First-principles data

formula; symmetry; method; remark; result
monoclinic CaSb₂S₄; C2; r2SCAN; signs depend on the cell's orientation; "second-order non-linear optical coefficient d22 8.04 pm/V; second-order non-linear optical coefficient d23 -7.01 pm/V; second-order non-linear optical coefficient d16 6.32 pm/V; second-order non-linear optical coefficient d14 -4.52 pm/V"
tetragonal TiGeSb; P4/nmm; r2SCAN; -; "(1/ρ)(dρ/dT) at 300 K 0.38 % per K; volume resistivity at 77 K 3.2 uOhm cm; ρ_wire (8 nm, 300 K, best of three axes) 38 uOhm cm; current-weighted carrier mean free path ℓ (300 K) 7.4 nm; transport relaxation time τtr (Drude model, 300 K) 12 fs; electron thermal conductivity ke at 300 K (WF law) 29 W/(m K)"